Q: What does EAM (force field) give for Fe$_{3}$Co$_{4}$Ni$_{5}$ [Pmm2]?
A: The bulk modulus is 160 GPa.